DFT results

[RPA@PBEsol//r²SCAN+rVV10] HF adsorbed on amorphous Al2O3 with 7.2 OH per nm², coverage 0.90 per nm², intact (remark: not checked against measurements; one small patch, and a learned potential made the glass; the surface is metastable, as it has a lower form; at best metastable, as a reacted form is lower in r2SCAN+rVV10): adsorption energy (negative if bound) = -0.70 eV
[RPBE on rescaled r²SCAN geometries] ruthenium monoaluminide (RuAl) [Pm3̄m], freestanding 0.45-nm-thick (100)-oriented thin film, 3 atomic layers, Al-terminated on both sides, T = 300 K, transport along [011] (remark: not checked against measurements): ballistic conductance per width = 3.22 G₀/nm, ballistic conductance per cross-sectional area = 0.550 ×10¹⁵ S/m², ratio to the bulk's ballistic conductance per area = 0.414, ratio to the bulk's conductivity (at the same constant relaxation time) = 0.359, share of the ballistic conductance in the majority spin channel = 75 %
[r²SCAN-D4/SMD//B3LYP-D4] Ge wet-etch step modeled by Ge-Ge cleavage of the GeH₂(GeH₃)-GeH₃ cluster with HF in water, direct mechanism with no adduct intermediate, 3 additional explicit waters, etchant concentration 1 mol/L (remark: this method missed its lab check; ωB97M-V's barriers for Ge and SiGe are far above those from measured etch rates): Gibbs energy barrier at 25 °C (largest rise from the reactants or any minimum reached first) = 153.8 kJ/mol, log10 of the Eyring rate per bond in s⁻¹ (25 °C, 1 mol/L of etchant) = -14.2
[r²SCAN ΔSCF on r²SCAN+rVV10 geometries] pristine ruthenium (0001) substrate, Cl atom (in BCl2; bonded to B, and to Ru of the surface; one of 2 alike) of the adsorbed product of the step BCl3 → BCl2* + Cl*, surface coverage 0.99 nm⁻² (remark: its lab check passed, but had no case like this; the product may have lower forms): core-level Cl 2p3/2 binding energy (from the Fermi level, calibrated to one measured line) = 199.14 eV
[RPBE//rev-vdW-DF2] CuO(dmap) adsorbed on Cu(111), dmap: 1-dimethylamino-2-propoxide (remark: the same calculation in rev-vdW-DF2 missed its lab check): formation energy (against Cu(s), CH4(g), H2O(g), NH3(g) and H2(g)) = 7.56 eV
[LAK on r²SCAN geometries] InGaZnO₄ (amorphous), Ga atom (bonded to 4 O; 3.26 Å from the defect) at an O vacancy holding two H (charge +2; as one H on metal and a hydroxyl; the missing O was bonded to 3 In and 1 Zn; nearest metals In at 1.8 Å, Zn at 2.0 Å, In at 2.4 Å, In at 2.6 Å and Ga at 3.5 Å) (remark: such values missed their lab check; a learned potential made the glass; includes a lasting rearrangement of the glass): quadrupole coupling C_Q of ⁷¹Ga = 12.3 MHz
[HSE06 (relaxed in HSE06)] amorphous gallium zinc oxide (1:1 Ga:Zn) with one O replaced by Cl, O site with bond lengths of 1.92, 1.96 Å (O–Ga) and 2.00, 2.21 Å (O–Zn) before defect formation, εF at the CBM, μ = ½E(Cl₂) and ½E(O₂) (remark: a learned potential made the glass; not checked against measurements; one site in one model; the ion has left its site, so it's more like an interstitial near a neutral vacancy; includes a lasting rearrangement of the glass): formation energy (charge -1) = 2.33 eV
[r²SCAN] Ca-Ti co-doped wurtzite Al₀.₆₇Sc₀.₃₃N with 4.17% Ca and 4.17% Ti on the cation sites, no applied stress, one SQS realization with cell contents Al₂₈Sc₁₆Ti₂Ca₂N₄₈, uniformly poled (one domain) (remark: not checked against measurements): elastic constant C11 = 287 GPa, elastic constant C12 = 145 GPa, elastic constant C13 = 130 GPa, elastic constant C33 = 195 GPa, elastic constant C44 = 96 GPa
[LAK on r²SCAN geometries] 3C-SiC (F-43m) with Al on 6.25% of the Si sites (3.0×10²¹ cm⁻³), periodic array of neutral dopants, at the undoped r2SCAN lattice, no spin-orbit coupling (remark: the same calculation in HSE06 missed its lab check): calculated change in the band gap (undoped host with as many holes in jellium) = 0.082 eV, optical effective mass (undoped host with as many holes in jellium) = 0.742 m_e, unscreened plasma energy (undoped host with as many holes in jellium) = 2.37 eV
[PBEsol on HSE06 geometries] low quartz (silicon(IV) oxide), F interstitial next to the F interstitial, charge -1, spin 1/2, about C1 symmetry, nucleus: O with 2 Si at 1.66 to 1.85 Å, with the most spin (remark: this charge is never the stable one; HSE06, which gave the structure, may spread the hole too far; the sign means little, as η is near 1): quadrupole coupling eQVzz/h of ¹⁷O = -5.53 MHz
[HSE06 on r²SCAN geometries] a-InGaZnO (In:Ga:Zn = 4:2:3), O atom (neighbours Ga at 1.81 Å (which has 4 O), Ga at 1.87 Å (4 O), Ga at 1.91 Å (4 O); 2.42 Å from the defect) at an O vacancy (charge +2; the missing O was bonded to 2 In and 2 Ga; nearest metals Ga at 2.3 Å, In at 2.3 Å, Ga at 2.6 Å, In at 2.6 Å and In at 3.4 Å) (remark: such values missed their lab check; a learned potential made the glass): quadrupole coupling C_Q of ¹⁷O = 6.10 MHz, field-gradient asymmetry η = 0.27
[optB88-vdW//r²SCAN+rVV10] clean TiN(100) surface, reaction [C5H7O2]* + Ru(C6H6)(chd) → [C5H7O2]Ru(C6H6)* + chd (Ru(C6H6)(chd) = (benzene)(1,3-cyclohexadiene)ruthenium) at a full inhibitor layer of acetylacetone (enol) (bound by Hacac → C5H7O2* + ½ H2; 3.4 per nm²), less one molecule per cell,, lateral cell area: 1.78 nm² (remark: not checked against measurements; a higher saddle may lie on the way; from a constrained structure, not a true saddle; its electronic state is in doubt): activation barrier (from the adsorbed state) = 3.00 eV
[transition-state theory on PBE0-D3(BJ)//ωB97M-V] gas-phase reaction BH3 → BH + H2 (remark: not checked against measurements; the saddle lies below the separated products): log10 of the high-pressure rate constant in s⁻¹ (200 °C) = -25.5, log10 of the high-pressure rate constant in s⁻¹ (300 °C) = -18.5, log10 of the high-pressure rate constant in s⁻¹ (400 °C) = -13.5
[HSE06 on r²SCAN geometries] a-InGaZnO (In:Ga:Zn = 1:1:2), In atom (bonded to 5 O; 3.67 Å from the defect) at interstitial H (charge -1; as H on metal; nearest metals Zn at 1.5 Å, In at 2.0 Å, In at 3.3 Å, Zn at 3.6 Å and In at 3.7 Å) (remark: such values missed their lab check, which had only other elements; a learned potential made the glass; usually not the lowest form at this charge; includes a lasting rearrangement of the glass): quadrupole coupling C_Q of ¹¹⁵In = -135 MHz
[r²SCAN+rVV10] clean (110) surface of tungsten, reaction [S]* + SiH2(NEt2)2 → NEt2* + [S]SiH2(NEt2) (SiH2(NEt2)2 = bis(diethylamino)silane) at a full inhibitor layer of butanethiol (bound by BuSH → C4H9* + S* + ½ H2; 2.7 per nm²), lateral cell area: 1.48 nm² (remark: not checked against measurements; from a constrained structure, not a true saddle): transition-state energy (relative to the separated reactants) = 2.28 eV, activation barrier (from the adsorbed state) = 3.20 eV
[r²SCAN] trimolybdenum silicide (Mo₃Si) [Pm3̄n], substitutional Cl (Cl_Mo) in the off-centre configuration: relaxation volume (216-site supercell) = 3.5 Å³, distance from the defect atom to the nearest Mo atom = 2.37 Å, displacement of the Cl defect atom from the center of its site = 0.71 Å, Bader charge of the Cl defect atom = -0.82 e
[scalar-relativistic MP2] two-atom system of uncharged Al and Hg in free space, pair energy minus the sum of the isolated-atom energies, lowest state found (remark: not checked against measurements): interaction energy (1.2 Å apart) = 55.02 eV, interaction energy (1.3 Å apart) = 36.37 eV, interaction energy (1.4 Å apart) = 24.18 eV, interaction energy (1.5 Å apart) = 16.15 eV, interaction energy (1.6 Å apart) = 10.78 eV, interaction energy (1.8 Å apart) = 4.710 eV
[LAK ΔSCF on r²SCAN geometries] amorphous In-Ga-Zn oxide (In:Ga:Zn = 10:1:1), In atom (with a share of the trapped electrons; neighbours O at 2.16, 2.17, 2.35 and 2.48 Å; nearest metal Zn at 2.57 Å; 2.58 Å from the defect) at interstitial H (charge -1; as a hydroxyl; nearest metals In at 2.6 Å, Ga at 2.6 Å, Ga at 2.8 Å, In at 2.8 Å and In at 3.1 Å) (remark: not checked against measurements; a learned potential made the glass; it may ionize in a larger cell; metals trap two of the electrons, and in HSE06 such forms are almost never as stable as charge +1; includes a lasting rearrangement of the glass; without the cell's charged background, about 0.2 eV higher per unit of positive charge): core-level In 3d binding-energy shift (relative to its element's mean in the defect-free film) = -0.08 eV
[DD-r²SCAN] monoclinic HfO2 [P21/c], Re on Hf's site, net spin 2 μB at charge -1 and 3 μB at charge -2 (remark: one charge is never the lowest (negative U); the spin is unsure): transition level above valence band (-1/-2) = 5.60 eV, transition level below conduction band (-1/-2) = 0.98 eV
[PBE0-D3(BJ)] the gas-phase reaction TiCl3(StBu) → TiCl3 + StBu (remark: not checked against measurements): bond dissociation enthalpy at 298 K = 260.5 kJ/mol, reaction entropy at 298 K and 1 bar = 177 J/(mol K)
[ωB97M-V//ωB97X-D3(BJ)] gaseous AlF2Cl, name: chlorodifluoroaluminium: Cl 3p share of the orbital emptied by vertical ionization = 91 %, F 2p share of the orbital emptied by vertical ionization = 6 %, root-mean-square radius of the orbital emptied by vertical ionization = 1.3 Å
[r²SCAN+rVV10] amorphous Si₃N₄ slab terminated by NH₂ (4.3 nm⁻²) and NH (4.3 nm⁻²), surface Si atom (bonded to 4 N, and to O of the adsorbate; 1.7 Å below the adsorbate-free surface's top heavy atom) beside intact adsorbed Hf(OMe)4, surface coverage 0.86 nm⁻² (remark: one small patch, and a learned potential made the glass; the surface is metastable, as it has a lower form): shortest bond length Si-N = 1.76 Å, longest bond length Si-N = 1.88 Å, bond length Si-O (to the adsorbate) = 1.83 Å
[rev-vdW-DF2] surface decomposition of CH₂* to CH* + H* on the Al termination of Al₃Ta(110): C-H distance in the transition state (breaking bond) = 1.81 Å, magnitude of the transition state's imaginary frequency (rigid slab) = 768 cm-1, net Bader charge on the adsorbate in the transition state = -2.09 e, zero-point correction to the forward barrier = -0.16 eV
[harmonic transition-state theory on optB88-vdW//rev-vdW-DF2] the reaction Cu(cyclo[CH2CH2CHCHCH2CHCHCH])* → Cu* + cyclo[CH2CH2CHCHCH2CHCHCH]* on Al-terminated θ-CuAl2(001) (remark: the same calculation in rev-vdW-DF2 missed its lab check on barriers; the surface itself rearranges; the saddle has no imaginary mode on a rigid slab): log10 of the backward rate constant in s⁻¹ (300 °C, per site at unit coverages) = 10.0
[DD-r²SCAN] wurtzite aluminium nitride, N-site C next to the H interstitial, lowest formation energy configuration for each q (remark: not checked against measurements): transition level above valence band (+1/0) = 1.01 eV, pressure coefficient of the transition level's height above the valence band (+1/0) = -5 meV/GPa, pressure coefficient of the transition level's depth below the conduction band (+1/0) = 49 meV/GPa
[r²SCAN] H at an interstitial site in amorphous In-Ga-Zn oxide (In:Ga:Zn = 1:3:6 at. ratio), sample #8 (154 atoms), Fermi level at the CBM, relative to ½H₂ (remark: a learned potential made the glass; not checked against measurements; includes a lasting rearrangement of the glass): formation energy at the most stable site (charge -1, as a hydroxyl beside two trapped electrons) = 0.52 eV
[TASK] stack of h-BN on monolayer WSe2, interface no. 1 (remark: the same calculation in HSE06 missed its lab check): valence band offset (VBM of monolayer WSe2 less that of h-BN) = 1.32 eV, conduction band offset (CBM of h-BN less that of monolayer WSe2) = 3.07 eV
[r²SCAN] interstitial boron at the coincidence boundary between NiAl(110) and the Si-terminated (111) surface of 3C-SiC, 1.16 nm² of interface per solute atom, surface cell ratio 10:14, relative rotation 10.9°, residual SiC strain 1.4% / -0.6% (remark: this method missed its lab check; an idealized interface, with no sites tried inside the SiC; a lower, rearranged form isn't counted): Rice-Wang change in the work of separation per solute atom (negative if embrittling) (solute on the NiAl fracture surface) = 0.56 eV, change in the work of separation per area (solute on the NiAl fracture surface) = 0.08 J/m²
[transition-state theory on optB88-vdW//r²SCAN+rVV10 (no better than guessing on published processes)] bare Ru(0001) versus methylated amorphous SiO₂ (a model of SiOCH), with 2.8 Si-CH₃ and 1.4 OH per nm², initial uptake of bis(ethylcyclopentadienyl)ruthenium after the inhibitor 1-hexyne (100 Pa; a layer with a one-molecule gap in each cell wherever it stays), under 10 Pa of precursor (remark: r2SCAN+rVV10 missed its lab check on sticking probabilities; first steps on ideal surfaces, not a film's selectivity; one patch of a glass that a learned potential made; the limits are for a further step that takes 1 s or no time; the slab may have a lower form; this approach missed its lab check on selectivity; uptake on Ru(0001) is rough; uptake on SiOCH may be too high): lower limit of log10 of the uptake rate on Ru(0001) over that on SiOCH (150 °C) = -12.8, upper limit of log10 of the uptake rate on Ru(0001) over that on SiOCH (150 °C) = -9.1
[r²SCAN-D4//ωB97X-D3(BJ)] gas-phase dissociative ionization e⁻ + GaMe2(NCO) → GaMe2⁺ + NCO + 2 e⁻ (remark: not checked against measurements): thermochemical threshold energy at 0 K = 10.55 eV
[HSE06 (partly with r²SCAN force constants) + T-matrix and Boltzmann transport] α-gallium mononitride, Ga-site Sc, uncharged defects, mean over crystal directions (remark: the same calculation in r2SCAN missed its lab check; from a small supercell, whose images affect the defect strongly): lattice thermal conductivity at 300 K (1e17 defects/cm³) = 238 W/(m K), lattice thermal conductivity at 300 K (1e18 defects/cm³) = 238 W/(m K), lattice thermal conductivity at 300 K (1e19 defects/cm³) = 229 W/(m K), lattice thermal conductivity at 300 K (1e20 defects/cm³) = 177 W/(m K), lattice thermal conductivity at 300 K (1e21 defects/cm³) = 75.1 W/(m K)
[r²SCAN+rVV10] otherwise H-passivated Si(001)-2×1 surface with rebonded SB steps, reaction GeH4(g) → GeH3* + H* (dissociative adsorption) at two neighbouring rebonded atoms at a step's foot (bare Ge and bare Ge), 4.73 nm² slab cell (remark: not checked against measurements): adsorption energy before reaction (negative if bound) = -0.29 eV, reaction energy (from the separated reactants to the product) = -2.11 eV